Calculated properties

1. LuTe (lutetium monotelluride) [P-6m2, No. 187]: r2SCAN+rVV10 bulk elastic modulus 71 GPa
2. LiSr2La3Al2Ta2O15 [R-3c]: r²SCAN bulk elastic modulus 157 GPa
3. Al6Ca3SrO12 [R3m, No. 160]: r²SCAN bulk elastic modulus 50 GPa
4. SnAgMg [F-43m, No. 216]: r²SCAN bulk elastic modulus 65 GPa
5. PbBi3 [P-3m1]: r2SCAN+rVV10 bulk elastic modulus 38 GPa
6. Al2GaNi2 [P3m1, No. 156]: r²SCAN bulk elastic modulus 146 GPa
7. Te8S [C2, No. 5]: r2SCAN+rVV10 bulk elastic modulus 22 GPa
8. ZrCa2N2 [R-3m, No. 166]: r2SCAN+rVV10 bulk elastic modulus 88 GPa